Simulation summary

- substitutional H on an O site in amorphous gallium zinc oxide (Ga/Zn = 2/1), mean over 8 sites with 3 Ga around the site: HSE06 hybrid DFT (remark: a learned potential made the glass; not checked against measurements; the RPA puts such levels lower in energy; some of its traps are shallow in r2SCAN, and may ionise in a larger cell) transition level below conduction band (+1/-1) -0.01 eV, transition level below conduction band (+1/-1, after any downhill hop at each charge) -0.09 eV
- the Σ11 (113)[1-10] symmetric tilt grain boundary in fcc Cu, pulled along its normal at 0 K with the lateral lattice held, 22-site bicrystal 2.5 Å across at its narrowest with boundaries 12 Å apart, 450 eV cutoff, strain counted from the clean bicrystal's length, tension positive: DFT (PBEsol) normal stress (at 18% strain) 22.2 GPa, normal stress (at 21% strain) 23.4 GPa, normal stress (at 22.5% strain) 23.7 GPa
- Al-substituted 4H-SiC (P63mc, 2.78% of Si atoms replaced, dopant density 1.3×10²¹ cm⁻³), periodic array of neutral dopants, site beside 4 C (hexagonal), at the undoped r2SCAN lattice, site symmetry 3m, no spin-orbit coupling: HSE06 on r²SCAN geometries (remark: this method missed its lab check; another form is close in energy, and other methods may prefer it) optical effective mass of the holes 1.05 m_e, unscreened plasma energy 1.33 eV
- monoclinic HfO2 (space group P2_1/c, monoclinic), ruthenium incorporated on the hafnium sublattice, net spin 1 μB at charge -3 and 0 μB at charge -4, in a metastable form at charge -3: HSE06 hybrid DFT (remark: one charge is never the lowest (negative U); a lower electronic state was found; the host also self-traps holes; such energies were too low in their lab check) vertical emission energy if radiative (hole capture at charge -4) 3.09 eV
- amorphous gallium zinc oxide with an atomic Ga:Zn ratio of 5:1, O atom (neighbours Ga at 1.86 Å (which has 3 O), Ga at 1.88 Å (4 O), Zn at 1.97 Å (4 O); 2.98 Å from the defect) at an O vacancy (charge +1; the missing O was bonded to 2 Ga and 1 Zn; nearest metals Ga at 1.5 Å, Zn at 2.3 Å, Ga at 2.4 Å, Ga at 3.0 Å and Zn at 3.5 Å): LAK on r²SCAN geometries (remark: a learned potential made the glass; this form is never the stable one in HSE06) net s spin on the atom (in its PAW sphere) 0.006 electrons, net p spin on the atom (in its PAW sphere) 0.042 electrons
- ZrAl3 (space group I4/mmm, tetragonal), 0.2 at.% excess Al, D023 structure: RPBE + dilute-defect thermodynamics (remark: the same calculation in r2SCAN missed its lab check on diffusion in compounds; may not be converged with the cell's size) effective activation energy at 300 °C of diffusion by the Zr antisite-vacancy pair, formation plus migration (along c) 7.17 eV
- (Pb, Ta) co-doped rutile TiO2 with 1 Pb and 2 Ta on Ti sites in 8 formula units, lowest arrangement found, stress-free, space group Cm, the ideal rutile cell's axes a ≤ b: DFT-LDA (remark: not checked against measurements; the cell is polar, so this may be a frozen ferroelectric's response; undoped rutile TiO2 comes out much too soft; includes local shifts around the defects) ionic polarization from formal charges 15.6 μC/cm²
- CH3OH* → CH2OH* + H* on Mo(110) precovered with 6.2 Br/nm², 1.12 nm² cell: harmonic transition-state theory on RPBE//rev-vdW-DF2 (remark: any barrier to entering the layer is left out) log10 of the reaction probability per collision from the gas (300 °C, if the layer doesn't block it) -14.3
- SiBr4 adsorbed on the (131) surface of C54-phase TiSi2 with mixed Si/Ti termination (lattice parameters a < b < c): optB88-vdW//rev-vdW-DF2 (remark: the same calculation in rev-vdW-DF2 missed its lab check on binding energies; a pose with a barely broken bond is lower; some starts fell apart, so it may be short-lived) harmonic free energy of adsorption at 10 Pa (200 °C) 0.13 eV, harmonic free energy of adsorption at 10 Pa (300 °C) 0.36 eV, harmonic free energy of adsorption at 10 Pa (400 °C) 0.59 eV
- breaking of the germanium-hydrogen bond in Ge(GeH3)2(SiH3)-H (a molecular model of SiGe) by the F⁻ ion in water, 3 further explicit waters, etchant at 1 mol/L, direct path with no adduct: LC-ωPBE-D3(BJ)/SMD//B3LYP-D4 (remark: this method missed its lab check; the change with temperature is unreliable; ωB97M-V's barriers for Ge and SiGe are far above those from measured etch rates) log10 of the Eyring rate per bond in s⁻¹ (80 °C, 1 mol/L of etchant) -15.6
- sinoite (Si2ON2), selenium incorporated on the nitrogen sublattice: r2SCAN meta-GGA distance from the Se atom to its nearest neighbour, Si (charge +1) 2.20 Å, displacement of the Se atom from the lattice site (charge +1) 0.93 Å, distance from the Se atom to its nearest neighbour, Si (charge -1) 2.17 Å, displacement of the Se atom from the lattice site (charge -1) 2.21 Å, distance from the Se atom to its nearest neighbour, Si (charge -3) 2.44 Å, displacement of the Se atom from the lattice site (charge -3) 2.22 Å
- La2Al3Ge4 (space group Cmce), r2SCAN structure, axes a < c < b: r²SCAN + Boltzmann transport with a constant mean free path (remark: not checked against measurements) transverse orbital magnetoresistance Δρ/ρ (averaged over three axes, with field times mean free path at 100 T nm) 2.8 %, transverse orbital magnetoresistance Δρ/ρ (averaged over three axes, with field times mean free path at 1000 T nm) 58 %, longitudinal orbital magnetoresistance Δρ/ρ (averaged over three axes, with field times mean free path at 100 T nm) 1.3 %, longitudinal orbital magnetoresistance Δρ/ρ (averaged over three axes, with field times mean free path at 1000 T nm) 21 %
- gas-phase reaction SiF3(OEt) → SiF2(OEt) + F: a collision-limit estimate on ωB97M-V//PBE0-D3(BJ) (remark: not checked against measurements) log10 of an upper bound on the high-pressure rate constant in s⁻¹ (200 °C) -57.5, log10 of an upper bound on the high-pressure rate constant in s⁻¹ (300 °C) -44.4, log10 of an upper bound on the high-pressure rate constant in s⁻¹ (400 °C) -35.1
- the gas-phase dissociative ionization e⁻ + NbF5(OH2) → NbF4(OH2) + F⁺ + 2 e⁻: PBE0-D3(BJ)//ωB97X-D3(BJ) (remark: not checked against measurements) thermochemical threshold energy at 0 K 22.67 eV
- monolayer of GeSe isostructural with SnS, at -4% biaxial strain, relaxed from a polar start: PBEsol with spin-orbit coupling (remark: not checked against measurements) valence band maximum relative to the vacuum above (at 0.81 of the way from Γ to X) -3.552 eV, conduction band minimum relative to the vacuum above (at 0.86 of the way from Γ to Y) -3.386 eV
- O vacancy at the 180° domain wall on (010) in polar orthorhombic (Pca2₁) Hf0.5Zr0.5O2, with the tetragonal pattern reversed and the polar layers in register, which is locally Pbca, cations ordered in planes that alternate along c, charge +1, defect at (0.25, 0.75, 0.25) of the non-polar parent's cell, 3-fold O site, one defect per 53 Å² of wall, wall moving with oxygen crossing the cation plane: r²SCAN on r²SCAN+rVV10 geometries (remark: not checked against measurements) barrier for the same area of wall without the defect 0.774 eV
- OH⁻-mediated Si–Sn bond scission in the SiGeSn model cluster SiF3-SnH3 in water, 3 further explicit waters, etchant at 1 mol/L, associative path: PBE0-D3(BJ)/SMD//B3LYP-D4 (remark: this method missed its lab check) Gibbs energy of the fourth intermediate relative to the separated reactants (with the bond broken and a new group on the center, 25 °C) -63.4 kJ/mol, Gibbs energy of the fifth transition state relative to the separated reactants (H transfer, 25 °C) -56.9 kJ/mol, Gibbs energy of the product complex relative to the separated reactants (25 °C) -141.4 kJ/mol
- monoclinic ZrO2 (space group P2_1/c, monoclinic), lanthanum incorporated on the zirconium sublattice, charge +2, spin 3/2, about C1 symmetry, nucleus: O with 1 O at 2.10 Å and 4 Zr at 2.22 to 2.45 Å, 7.07 Å from the atom with the most spin: r²SCAN on HSE06 geometries (remark: a lower, rearranged state exists) quadrupole coupling eQVzz/h of ¹⁷O -6.69 MHz, net spin on the atom (in its Voronoi cell) 0.430 electrons
- 2H-stacked WS2 (P63/mmc) in which arsenic substitutes for 2.08% of the sulfur atoms (impurity density 7.7×10²⁰ cm⁻³), bulk layered crystal, periodic array of neutral dopants, at the undoped r2SCAN+rVV10 lattice, no spin-orbit coupling: r²SCAN on r²SCAN+rVV10 geometries (remark: not checked against measurements) Fermi level below the valence band edge (undoped host with as many holes in rigid bands) 0.424 eV, density of states at the Fermi level (undoped host with as many holes in rigid bands) 3.1e+21 per eV per cm³
- gaseous Ge(allyl)Cl3, name: (allyl)trichlorogermane: ωB97X-D3(BJ) Hirshfeld charge on the Ge atom 0.43 e, Hirshfeld charge on the allyl ligand -0.02 e, Hirshfeld charge on each Cl atom -0.13 e
- the reaction Me-amd* + H2O* → HMe-amd* + OH* on Ni(111), HMe-amd: N,N'-dimethylacetamidine, Me-amd: N,N'-dimethylacetamidinate: RPBE//rev-vdW-DF2 activation barrier from the separately adsorbed reactants 0.63 eV
- reaction MoH2(Cp)* → MoH(Cp)* + H* on Mo/N-terminated β-Mo2N(001): rev-vdW-DF2 Mo-H distance in the transition state (breaking bond) 3.20 Å, magnitude of the transition state's imaginary frequency (rigid slab) 387 cm-1, net Bader charge on the adsorbate in the transition state -0.56 e, zero-point correction to the forward barrier -0.07 eV
- isolated neutral Cr–Ge atom pair, lowest electronic state found, relative to the separate atoms: scalar-relativistic Hartree-Fock (remark: not checked against measurements) interaction energy (2 Å apart) 1.516 eV, interaction energy (2.2 Å apart) 0.155 eV
- ferroelectric NbLiO3 (space group R3c, rhombohedral), molybdenum incorporated on the niobium sublattice: G0W0 from r²SCAN + r²SCAN relaxation energies (remark: less sure for a partly filled d or f shell; a charge may not be stable; the host's gap is unsure; not converged with the cell's size; not checked against measurements) transition level above valence band (+1/0) 3.76 eV